Computed values

At the PBEsol level, a (10-10) film of Sn2Ir2Mg (ca. 12 Å thick, in the ordered crystal's own setting, outermost Ir sites occupied by Co) shows a net magnetic moment of 0.12 μB per atom.

According to EV93, Mn3BaAs3 (space group P63/m, #176) has a net magnetic moment of 0.20 μB per atom.